DFT results

compound, system, method, remark, result
H_i in the interfacial region of HfSiO4 on Si(001), "d = 0.2 Å into a-HfSiO4 from interface #1, Si(001) (upper face)/HfSiO4, CN = 1 (to Si) for q = +1, CN = 1 (to Si) for q = -1", HSE, one site in one model; a metastable level; its rebonding leaves an atom further out short of a bond; its depth differs with its charge; this method missed its lab check, defect level (0/-1) above E_V of silicon 0.44 eV; (0/-1) charge transition level below the CBM of Si 0.68 eV; (0/-1) charge transition level above the a-HfSiO4 VBM 3.20 eV; (0/-1) charge transition level below the CBM of amorphous HfSiO4 2.70 eV
vacant O site near the junction of SiO2 with the (001) surface of Si, "d_int = 1.1 Å (in a-SiO2, from interface #1)", TASK, one site in one model; a metastable level in HSE06; the same calculation in HSE06 missed its lab check, defect level (+2/+1) above E_V of silicon 0.09 eV